| Formula | Space group | Case | Functional | Result |
|---|---|---|---|---|
| trigonal Al2Tl2SSe3 | P3m1, #156 | - | HSE06 | theoretical band gap 0.3 eV |
| hexagonal Ca4N2ClI | P-6m2, #187 | at 8 GPa | HSE06 | theoretical smallest direct gap 3.487 eV |